Ba2SrIr3O12 (No. 8), Mössbauer hyperfine parameters of 193Ir by r2SCAN => mean isomer shift δ with respect to metallic iridium 0.74 mm/s
SrUO4 (R-3m) by r2SCAN => 6d-projected electron count per U site in the occupied bands 1.6, normalized first moment of the occupied U 6d projected density of states about the VBM -3.28 eV, 5f-projected electron count per U site in the occupied bands 2.5, normalized first moment of the occupied U 5f projected density of states about the VBM -1.62 eV, 2p-projected electron count per O site in the occupied bands 4.7, normalized first moment of the occupied O 2p projected density of states about the VBM -2.00 eV
CaSiCl (No. 166) by r2SCAN+rVV10 => effective mass of conduction electrons within the a–b plane 0.20 m_0, effective electron mass in the c direction 28 m_0
Sr6GeN2 (C2/m) by r2SCAN+rVV10 => average Sr Bader charge 1.21 e, average Ge Bader charge -2.65 e, average N Bader charge -2.08 e
Zn2V3O8 (R-3m) by r2SCAN+U => hole effective mass in the ab plane 2.7 m_0
KCaInCl6 (No. 163) by HSE06 => calculated smallest direct gap 5.40 eV, calculated band gap including spin-orbit coupling 5.36 eV
PdPt2Sn4 (No. 166) by r2SCAN => free-carrier plasma frequency 6.21 eV, rms Fermi velocity ⟨v_F²⟩^(1/2) 10.2 ×10⁵ m/s, λ × ρ0 13.2 ×10⁻¹⁶ Ω m², lowest Drude plasma frequency 4.40 eV, plasma frequency along the direction where it is highest 6.94 eV, ρλ product along the best axis 10.6 ×10⁻¹⁶ Ω m²
Al(SeO4)F (No. 15) by r2SCAN => volume 12 Å³ per atom
RuAu5Zn6 (No. 65) by r2SCAN => L* (CIELAB colour) 80, a* value 4, CIELAB yellow-blue coordinate b* 1, C*ab 4
Cs3Ba2UTe6 (No. 12) by r2SCAN+rVV10 => average volume of cesium atoms by Bader partitioning 42.2 Å^3, average volume of barium atoms by Bader partitioning 30.0 Å^3, average volume of uranium atoms by Bader partitioning 22.4 Å^3, average volume of tellurium atoms by Bader partitioning 54.5 Å^3
Zr6AlP2 (P-62m) by r2SCAN => average Zr Bader charge 0.92 e, average Al Bader charge -1.56 e, average P Bader charge -1.98 e
Mg3In2S6 (R3) by r2SCAN+rVV10 => bulk modulus divided by modulus of rigidity 2.31, vl 4.49 km/s, speed of sound (transverse waves) 2.35 km/s, mean acoustic wave velocity 2.63 km/s, Debye temperature TD 270 K, theoretical minimum κL 0.61 W/m-K